DFT results

With r²SCAN, we obtain for a Zn atom (bonded to 4 O; 3.93 Å from the defect) at interstitial H (charge +1; as a hydroxyl; nearest metals Zn at 2.4 Å, Zn at 2.5 Å, Zn at 2.5 Å, Zn at 2.7 Å and In at 3.2 Å) in amorphous multicomponent oxide with In, Ga and Zn cations in a mole ratio of 1:1:4 (remark: such values missed their lab check; a learned potential made the glass) a ⁶⁷Zn quadrupolar coupling constant C_Q of 24.9 MHz and a quadrupole asymmetry parameter η of 0.81.
With r²SCAN, we obtain for a Zn atom (bonded to 3 O; 3.83 Å from the defect) at an O vacancy (charge 0; the missing O was bonded to 3 In; nearest metals In at 1.6 Å, In at 2.0 Å, In at 2.1 Å, Zn at 3.6 Å and Zn at 3.6 Å) in amorphous InZnO_x (In/Zn = 2/1) (remark: such values missed their lab check; a learned potential made the glass) a ⁶⁷Zn quadrupolar coupling constant C_Q of 46.9 MHz and a quadrupole asymmetry parameter η of 0.26.
With r²SCAN, we obtain for a Zn atom (bonded to 4 O at 1.88 to 2.00 Å) in amorphous multicomponent oxide with In, Ga and Zn cations in a mole ratio of 4:1:1 (defect-free, quenched sample 5) (remark: such values missed their lab check; a learned potential made the glass) a ⁶⁷Zn quadrupolar coupling constant C_Q of -19.8 MHz and a quadrupole asymmetry parameter η of 0.55.
With r²SCAN, we obtain for a Zn atom (bonded to 4 O at 1.92 to 2.00 Å) in amorphous multicomponent oxide with In, Ga and Zn cations in a mole ratio of 1:1:2 (defect-free, quenched sample 8) (remark: such values missed their lab check; a learned potential made the glass; the sign means little, as η is near 1) a ⁶⁷Zn quadrupolar coupling constant C_Q of 14.0 MHz and a quadrupole asymmetry parameter η of 0.91.
With r²SCAN, we obtain for a Zn atom (bonded to 4 O at 1.91 to 2.03 Å) (the 3rd highest in coupling of 3 such) in amorphous InZnO_x (In/Zn = 1/5) (defect-free, quenched sample 4) (remark: such values missed their lab check; a learned potential made the glass) a ⁶⁷Zn quadrupolar coupling constant C_Q of -19.0 MHz and a quadrupole asymmetry parameter η of 0.88.
With r²SCAN, we obtain for a Zn atom (bonded to 4 O; 3.56 Å from the defect) at an O vacancy (charge +2; the missing O was bonded to 1 In and 3 Zn; nearest metals Zn at 1.9 Å, Zn at 2.3 Å, In at 2.3 Å, Zn at 2.6 Å and Zn at 2.9 Å) in amorphous InZnO_x (In/Zn = 1/2) (remark: such values missed their lab check; a learned potential made the glass) a ⁶⁷Zn quadrupolar coupling constant C_Q of 19.6 MHz and a quadrupole asymmetry parameter η of 0.42.
Calculations on a Zn atom (bonded to 3 O; to 4 O without the defect; 2.56 Å from the defect) at interstitial H (charge +1; as a hydroxyl; nearest metals In at 2.6 Å, Zn at 2.6 Å, In at 2.6 Å, In at 2.7 Å and In at 3.2 Å) in amorphous InZnO_x (In/Zn = 1/1) with r²SCAN (remark: such values missed their lab check; a learned potential made the glass) yield a ⁶⁷Zn quadrupolar coupling constant C_Q of 57.0 MHz and a quadrupole asymmetry parameter η of 0.14.
Calculations on a Zn atom (bonded to 5 O; 3.40 Å from the defect) at interstitial H (charge -1; as a hydroxyl; nearest metals Zn at 2.5 Å, Zn at 2.6 Å, Zn at 2.7 Å, Zn at 2.8 Å and Zn at 2.9 Å) in amorphous Ga-Zn oxide (Ga:Zn = 1:5) with HSE06 on r²SCAN geometries (remark: such values missed their lab check; a learned potential made the glass; metals trap two of the electrons, and in HSE06 such forms are almost never as stable as charge +1; includes a lasting rearrangement of the glass; the sign means little, as η is near 1) yield a ⁶⁷Zn quadrupolar coupling constant C_Q of -20.1 MHz.
Calculations on a Zn atom (bonded to 3 O and 1 H; to 4 O without the defect; 1.71 Å from the defect) at an O vacancy holding one H (charge +1; as H on metal; the missing O was bonded to 4 Zn; nearest metals Zn at 1.7 Å, Zn at 1.9 Å, Zn at 2.1 Å, Zn at 2.4 Å and Zn at 3.4 Å) in amorphous GaZnO_x (Ga/Zn = 1/2) with LAK on r²SCAN geometries (remark: such values missed their lab check; a learned potential made the glass) yield a ⁶⁷Zn quadrupolar coupling constant C_Q of 18.8 MHz.
Calculations on a Zn atom (bonded to 4 O; 3.41 Å from the defect) at an O vacancy (charge 0; the missing O was bonded to 2 Ga and 1 Zn; nearest metals Ga at 1.4 Å, Ga at 1.6 Å, Zn at 2.3 Å, Ga at 2.8 Å and Ga at 3.2 Å) in amorphous Ga-Zn oxide (Ga:Zn = 5:1) with r²SCAN (remark: such values missed their lab check; a learned potential made the glass) yield a ⁶⁷Zn quadrupolar coupling constant C_Q of 45.1 MHz and a quadrupole asymmetry parameter η of 0.71.
Calculations on a Zn atom (bonded to 4 O at 1.93 to 2.31 Å) in amorphous Ga-Zn oxide (Ga:Zn = 2:1) (defect-free, quenched sample 3) with r²SCAN (remark: such values missed their lab check; a learned potential made the glass) yield a ⁶⁷Zn quadrupolar coupling constant C_Q of 33.8 MHz and a quadrupole asymmetry parameter η of 0.62.
Calculations on a Zn atom (bonded to 4 O; 2.79 Å from the defect) at an O vacancy with one H 3.5 Å away (charge -1; as H on metal; the missing O was bonded to 1 In and 3 Zn; the metals nearest to the vacant site are Zn at 1.5 Å, Zn at 2.0 Å, Zn at 2.1 Å, In at 2.1 Å and In at 3.5 Å) in amorphous InZnO_x (In/Zn = 1/3) with HSE06 on r²SCAN geometries (remark: such values missed their lab check; a learned potential made the glass; it may ionize in a larger cell; metals trap two of the electrons, and in HSE06 such forms are almost never as stable as charge +1) yield a ⁶⁷Zn quadrupolar coupling constant C_Q of 30.7 MHz.
Calculations on a Zn atom (bonded to 4 O; 3.20 Å from the defect) at an O vacancy holding one H (charge -1; as H on metal; the missing O was bonded to 2 In and 1 Ga; nearest metals In at 2.0 Å, In at 2.1 Å, Ga at 2.1 Å, Zn at 2.7 Å and Zn at 3.2 Å) in amorphous multicomponent oxide with In, Ga and Zn cations in a mole ratio of 2:1:1 with HSE06 on r²SCAN geometries (remark: such values missed their lab check; a learned potential made the glass; it may ionize in a larger cell; metals trap two of the electrons, and in HSE06 such forms are almost never as stable as charge +1) yield a ⁶⁷Zn quadrupolar coupling constant C_Q of 34.6 MHz.
Calculations on a Zn atom (bonded to 4 O; 2.09 Å from the defect) at an O vacancy (charge +2; the missing O was bonded to 2 Ga and 1 Zn; nearest metals Ga at 1.9 Å, Zn at 2.1 Å, Ga at 2.6 Å, Ga at 3.4 Å and Ga at 3.4 Å) in amorphous multicomponent oxide with In, Ga and Zn cations in a mole ratio of 1:4:1 with LAK on r²SCAN geometries (remark: such values missed their lab check; a learned potential made the glass; includes a lasting rearrangement of the glass) yield a ⁶⁷Zn quadrupolar coupling constant C_Q of -25.7 MHz.
With HSE06 on r²SCAN geometries, we obtain for a Zn atom (bonded to 5 O; 3.90 Å from the defect) at an O vacancy (charge +2; the missing O was bonded to 2 In and 2 Zn; nearest metals Zn at 1.8 Å, Zn at 2.0 Å, In at 2.4 Å, In at 2.4 Å and Ga at 3.1 Å) in amorphous multicomponent oxide with In, Ga and Zn cations in a mole ratio of 5:1:3 (remark: such values missed their lab check; a learned potential made the glass; includes a lasting rearrangement of the glass) a ⁶⁷Zn quadrupolar coupling constant C_Q of 18.3 MHz.
Calculations on a Zn atom (bonded to 3 O; to 4 O without the defect; 1.99 Å from the defect) at an O vacancy with one H 3.9 Å away (charge -1; as H on metal; the missing O was bonded to 2 In and 1 Zn; the metals nearest to the vacant site are Ga at 1.1 Å, Zn at 1.8 Å, Zn at 2.0 Å, In at 3.3 Å and Zn at 3.4 Å) in amorphous multicomponent oxide with In, Ga and Zn cations in a mole ratio of 3:1:1 with r²SCAN (remark: such values missed their lab check; a learned potential made the glass; it may ionize in a larger cell; metals trap two of the electrons, and in HSE06 such forms are almost never as stable as charge +1) yield a ⁶⁷Zn quadrupolar coupling constant C_Q of 36.2 MHz and a quadrupole asymmetry parameter η of 0.77.